Crystal, Symmetry, Case, Functional, Remark, Result, lab value
Mo4Co3, P6/mmm, "V substituting for Mo (14-fold site), 6.25% V", LDA, -, density of states N(E) averaged over approximately E_F ± 0.4 eV 1.050 states/eV per atom, -
dicobalt germanide, P4/nmm, "In_Ge center, sublattice concentration 1/8", PBEsol, -, substitutional energy 1.44 eV, -
In2N4ScY, P2/m, "Ti_Sc center, sublattice concentration 1/4", PBEsol, -, unit-cell edge length a 5.610 Å; unit-cell parameter b 3.319 Å; cell length c 5.746 Å; average distance from the dopant site to its 6 nearest neighbors 2.215 Å; lattice volume change on a per-atom basis -0.405 %, -
D023 MgAg3, I4/mmm, -, HSE06, doubtful: it includes the strain energy of another functional's geometry, E_f -0.16 eV/atom, -
PdPt3S8, R-3m, "nanosheet, number of layers: 2", PBEsol+DMFT, -, maximum dynamically screened moment of a d shell in the paramagnetic state 0.009 μB; max. instantaneous d moment 1.011 μB, -
Hf4AlC2Te, P-6m2, "(11-20) surface, 8.4 Å film", optB88-vdW, -, workfunction 3.85 eV, -
Co5Ga6, Immm, "(001)-oriented surface, thickness t = 12.0 Å", HSE06, doubtful: it includes the strain energy of another functional's geometry, surface energy σ 1.68 J/m^2, -
Br2Cl4Rb2Ru, I4/mmm, "(100)-oriented surface, thickness t = 3.6 Å", r2SCAN+SOC, -, VBM depth below vacuum 6.00 eV, -
Hf2Se4TaTe2, P3m1, -, optB88-vdW, -, density of states N(E) averaged over approximately E_F ± 0.4 eV 0.340 states/eV per atom, -
AlCTi3, Pm-3m, -, HISS, -, density of states N(E) averaged over approximately E_F ± 0.4 eV 0.458 states/eV per atom, -
Mg3PtPd2Ga3, P-62m, "(10-10) surface, 18.0 Å film", r2SCAN, -, density of states N(E) averaged over approximately E_F ± 0.2 eV 0.355 states/eV per atom, -
Al4Ba2Ga3Zn, P-4m2, -, r2SCAN, -, density of states N(E) averaged over approximately E_F ± 0.4 eV 0.271 states/eV per atom, -
GeHf4Ni, I422, "Ge_Ni× center, 24-atom host supercell", LDA, -, density of states N(E) averaged over approximately E_F ± 0.4 eV 0.956 states/eV per atom, -
YZrZn2, -, "(110) film, about 7 Å thick (on the ordered crystal's own axes), with Dy for the outermost Y", PBEsol, -, magnetization M 0.78 μB/atom, -
Al2PdTi3, Cmmm, "(100)-oriented surface, thickness t = 7.6 Å", EAM (force field), -, surface energy σ 1.23 J/m^2, -
antifluorite magnesium germanide, Fm-3m, "(111)-oriented surface, thickness t = 14.7 Å", LDA, -, calculated min. direct gap 0.678 eV, "bulk Mg2Ge (antifluorite, Fm-3m): smallest direct gap = 1.64 eV (E0 transition at k = 0, tentative assignment, electroreflectance)"
Ga4BNP4, Cm, "neutral P vacancy (site 1 of 4), 30-atom cell", N12, "doubtful: the moment doesn't fit the electron count, so bands are partly filled on this k-mesh", total magnetic moment per cell 0.778 μB; maximum local spin moment 0.157 μB, -
Al5AsGa3N7, Cm, "Mg_Ga center (site 1 of 3), sublattice concentration 1/6", optB88-vdW, -, density of states N(E) averaged over approximately E_F ± 0.4 eV 0.026 states/eV per atom, -
ReO2F3, P21/c, "Mo substituting for Re, 1 in 8", HSE06, doubtful, calculated largest E_g near the Fermi energy 3.162 eV, -
CsRb4Br5, Immm, "(010) surface, 10.4 Å film", HSE12s, -, calculated min. direct gap 5.367 eV, -
In4SSe3, P-6m2, "As_Se center (site 2 of 3), sublattice concentration 1/18", HSE06+D3(BJ), doubtful, total magnetic moment per cell 1 μB, -
Ti2Fe, I4/mmm, "(110) surface, 6.3 Å film", HSE12, -, workfunction 4.20 eV, -
HfS2Se4Sn2, C2/m, -, HLE17, -, electron effective mass m* 0.91 m_e, -
Cr8Mo, -, "(101)-oriented film, parent-cubic {310} orientation, thickness of about 8 Å, with replacement of the outermost chromium by vanadium", r2SCAN, -, workfunction 3.88 eV, -